ScZrTa3Os5 [R3m], (11-20) surface by r2SCAN meta-GGA → E_vac − E_F 4.5 eV
MnCu4C2S2 [P1] by r2SCAN+rVV10 → ΔH_f -0.2 eV per atom
Ta2Bi2O [P-42_1m] by r2SCAN+rVV10 → density 11.51 g/cc, ΔE vs. competing phases 113 meV atom⁻¹, atomisation energy per atom 5.71 eV per atom
Hf8Mo8Te35 [P-3], without spin polarization by r2SCAN+rVV10 → computed band gap 0.2 eV
Rb2SrBeH6 [P3] by r2SCAN meta-GGA → computed band gap 2.7 eV
ZrWN2 [Pnma], (101) surface by r2SCAN meta-GGA → E_vac − E_F 3.5 eV
Ba4As2Te [Cc] by r2SCAN+rVV10 → net magnetization 0.0 μB/atom
SrTiCu [Cmcm] by r2SCAN meta-GGA → ΔH_f 0.1 eV per atom